In<sub>3</sub>Rh<sub>2</sub>Sc<sub>2</sub> in C2/m, No. 12 | DFT-r2SCAN | CIELAB lightness L*: 74 | a* value: 0.00 | b* value: -2 | colour coordinate C* (CIELAB): 2